Computed values

tetragonal (P42/nmc) Hf0.75Zr0.25O2 with Y on 12.5% of the cation sites and compensating vacancies on 3.12% of the O sites, stress-free, one quasi-random Hf21Zr7Y4O62 cell
functional: LDA
remark: not checked against measurements
⟨ε∞⟩: 5.16

Hf0.5Zr0.5O2:Ag (6.25 cat%) in the monoclinic P21/c phase with compensating V_O on 4.69% of sites, stress-free, one quasi-random Hf15Zr15Ag2O61 cell
functional: LDA
remark: not checked against measurements
⟨ε∞⟩: 5.16

La- and P-codoped o-HfO2 (Pca2₁), La at 3.12% and P at 3.12% of the cation sublattice, stress-free, one quasi-random Hf30LaPO64 cell
functional: r²SCAN
remark: not checked against measurements
⟨ε∞⟩: 4.63

HfO2:K (6.25 cat%) in the monoclinic P21/c phase with compensating V_O on 4.69% of sites, stress-free, one quasi-random Hf30K2O61 cell
functional: PBEsol
remark: not checked against measurements
⟨ε∞⟩: 4.78

m-phase Hf0.25Zr0.75O2 (P21/c) with a silicon content of 6.25% of all cations, stress-free, one quasi-random Zr23Hf7Si2O64 cell
functional: HSE06
remark: not checked against measurements
⟨ε∞⟩: 4.36

baddeleyite-type HfO2 (P21/c) containing compensating V_O on 3.12% of the O sublattice and 12.5% Y (cation basis) that fills in turn neighboring cation planes whose normal is the polar phase's b axis, stress-free, Hf28Y4O62 cell
functional: HSE06
remark: not checked against measurements
⟨ε∞⟩: 4.15

Zn/W co-substituted Hf0.5Zr0.5O2 (monoclinic, P21/c) with cation fractions of 6.25% and 6.25%, respectively, stress-free, one quasi-random Hf14Zr14Zn2W2O64 cell
functional: LDA
remark: not checked against measurements
⟨ε∞⟩: 5.32

monoclinic (P21/c) Hf0.5Zr0.5O2 with Gd on 6.25% and Ge on 3.12% of cation sites and compensating vacancies on 1.56% of O sites, stress-free, one quasi-random Zr15Hf14Gd2GeO63 cell
functional: PBEsol
remark: not checked against measurements
⟨ε∞⟩: 5.03

tetragonal (P42/nmc) Hf0.5Zr0.5O2 co-doped with 3.12 at.% Sr and 6.25 at.% Ta (cation basis), stress-free, one quasi-random Zr15Hf14Ta2SrO64 cell
functional: LDA
remark: not checked against measurements; the tetragonal cell is distorted, and is tetragonal only on average
⟨ε∞⟩: 5.41

polar Pca2₁ phase of Hf0.5Zr0.5O2 doped with C on 1.56% of anion sites and compensated by vacancies on 1.56% of O sites, stress-free, one quasi-random Hf16Zr16CO62 cell
functional: r2SCAN+rVV10
remark: not checked against measurements
⟨ε∞⟩: 5.03

tetragonal (P42/nmc) ZrO2 co-doped with 9.38 at.% La and 9.38 at.% V (cation basis), stress-free, one quasi-random Zr26La3V3O64 cell
functional: HSE06
remark: not checked against measurements; the tetragonal cell is distorted, and is tetragonal only on average
⟨ε∞⟩: 4.72

Sr/Nb co-substituted ZrO2 (monoclinic, P21/c) with cation fractions of 6.25% and 12.5%, respectively, stress-free, one quasi-random Zr26Nb4Sr2O64 cell
functional: PBEsol
remark: not checked against measurements
⟨ε∞⟩: 5.44